First-principles data

Task: estimate the r²SCAN+rVV10 result for NbS2/MoSe2 monolayer.
Answer: work of separation without relaxation 0.372 J/m², interlayer spacing at the contact 3.16 angstrom, work function Φ of the contact 6.29 eV and change in vacuum level upon adsorption of the 2D material -0.714 eV